| Compound | Symmetry | Case | Method | Remark | Result |
|---|---|---|---|---|---|
| Ge2Bi2Te5 | R3m | Zn on the Bi site (site 2 of 2), site fraction 1/8 | HSE06 | doubtful: it includes the strain energy of another functional's geometry | substitutional energy -0.4 eV |
| BaSr3S4 | P4/mmm | (110) surface, 9.1 Å film | HISS | - | VBM depth below vacuum 5.3 eV |
| B11 TiAu(1 0 0) slab | P4/nmm | 9.9 Å slab | r2SCAN+SOC | - | DOS near E_F (about ±0.2 eV) 0.765 states/eV per atom |
| Sr2SbSnP(0 1 0) slab | P21/m | 4.4 Å slab | HSE06 | - | VBM depth below vacuum 4.2 eV |
| ZrPt5As | P4/mmm | - | r²SCAN | - | a-axis lattice constant 4.026 angstrom; unit-cell parameter c 7.187 angstrom |
| InAlAsSb | Pmmn | (100) surface, 7.5 Å film | HISS | doubtful | E_vac − E_F 4.3 eV |
| LiInP2O7 | P21 | - | HSE06 | - | computed width of the largest electronic gap close to E_F 6.173 eV; computed E_gap (HOMO-LUMO) 6.173 eV |
| ZrTiSi | P31m | neutral Zr vacancy, 27-atom supercell, elemental reference states | LDA | doubtful: it includes the strain energy of another functional's geometry | defect formation energy 4.8 eV |
| In6AlP7 | R3m | - | GGA-PBEsol | - | bulk modulus K 69 GPa |
| VPtSe4 | C2/m | 2D slab, 1-layer-thick film | r2SCAN+D3(BJ) | - | cleavage energy 0.4 J/m^2 |
| NbCo2Cu(1 1 0) slab | Fm-3m | 10.2 Å slab | r²SCAN | - | average nearest-neighbor distance ⟨d_NN⟩ 2.446 angstrom; geometric slab thickness excluding atomic radii 8.438 angstrom; shortest interatomic distance 2.395 angstrom |
| Ag2Te2Se(0 1 0) slab | C2/m | 8.2 Å slab | GGA-PBEsol | - | average nearest-neighbor distance ⟨d_NN⟩ 2.657 angstrom; geometric slab thickness excluding atomic radii 6.677 angstrom; shortest interatomic distance 2.593 angstrom |
| In5Al3P3As5 | Pm | Te substituting for As (site 5 of 5), 1 in 10 | TM | doubtful: it includes the strain energy of another functional's geometry | substitutional energy 1.0 eV |
| Mn3CoSe4 | P-43m | - | GGA-PBEsol | not the ground state; doubtful | density 4.923 g/cm³; average nearest-neighbor distance ⟨d_NN⟩ 2.393 angstrom; a-axis lattice constant 5.667 angstrom; average distance from Mn to its 4 nearest neighbors 2.428 angstrom |
| KInO2(11-20) slab | P63/mmc | 6.6 Å slab | HISS | - | VBM depth below vacuum 5.6 eV |
| Sr5CaO6 | C2/m | S substituting for O (site 2 of 2), 1 in 24 | GGA-PBEsol | - | substitutional energy 2.5 eV |
| Sr3VN3 | Cmcm | neutral N vacancy (site 1 of 2), 28-atom supercell, elemental reference states | r²SCAN | - | defect formation energy 4.0 eV |
| Zr4V8W4C5N3 | Fmm2 | - | HSE06 | doubtful: it includes the strain energy of another functional's geometry | ΔH_f -0.5 eV/atom |
| BaCa2LaAg4 | R-3m | neutral La-on-Ag antisite (next to 6 Ag, 3 Ba, 4 Ca and 1 La), 32-atom cell, from the pure elements | HSE06 | doubtful: it includes the strain energy of another functional's geometry | defect formation energy 1.8 eV |
| AgCu4In | F-43m | neutral Cu vacancy, 24-atom supercell | HSE06 | - | DOS near E_F (about ±0.4 eV) 0.272 states/eV per atom |
| TaCo5(1 0 0) slab | Cmmm | 5.3 Å slab | HSE06 | - | DOS near E_F (about ±0.2 eV) 0.332 states/eV per atom; spin polarization near the Fermi level 25.86 %; maximum spin magnetic moment on a single atom 2.250 μ_B |
| Ta2RuNiSi2 | R3m | neutral Si vacancy (4-fold site), 24-atom cell | DD-RSH-CAM | - | computed E_gap (HOMO-LUMO) 0.032 eV |
| Ba2MgSn2 | C2/m | - | PET-OMat-S (machine-learned potential) | - | shear modulus (VRH average) 19.02 GPa; Hill-averaged Young's modulus 46.70 GPa; maximum zone-centre vibrational frequency of the computational cell 209.5 cm^-1; isotropic Poisson ratio (VRH) 0.228; longitudinal wave velocity of the polycrystalline aggregate 3.300 km s⁻¹; v_t (polycrystal) 1.959 km s⁻¹ |
| La2PtPd | - | (11-20)-oriented film, parent-cubic {110} orientation, with a thickness of about 8 Å | rev-vdW-DF2 | - | computed VBM–CBM gap 0.0 eV |
| Ca2AlBiO6 | P21/c | - | r²SCAN | - | atomic volume 12 A^3/atom |
| Ba2Pt3AuGa4 | P-4m2 | neutral Au interstitial, 30-atom cell, from the pure elements | HSE06 | doubtful: it includes the strain energy of another functional's geometry | defect formation energy 0.9 eV |
| Zr3TiMo2N6(1 1 0) slab | C2/m | 8.9 Å slab | r²SCAN | - | DOS near E_F (about ±0.2 eV) 0.310 states/eV per atom |
| Zr12C6AsP2Se3 | P-62m | - | SevenNet-0 (machine-learned potential) | - | bulk modulus K 154 GPa |
| Zr12InAl3 | P4/mmm | neutral Zr vacancy (site 3 of 5), 32-atom cell, from the pure elements | GGA-PBEsol | - | defect formation energy 2.1 eV |
| CuNiV2O7 | Cc | - | HSEsol | - | computed VBM–CBM gap 2.9 eV |
| D022 TiAl3 | I4/mmm | Fe substituting for Ti, 1 in 9 | r²SCAN | - | DOS near E_F (about ±0.4 eV) 0.412 states/eV per atom; spin polarization near the Fermi level -0.70 %; total spin magnetic moment of the cell 2.826 μ_B; maximum spin magnetic moment on a single atom 2.496 μ_B |
| InGa2Te4(1 0 1) slab | I-42m | 10.9 Å slab | vdW-DF3-opt1 | - | VBM depth below vacuum 5.1 eV |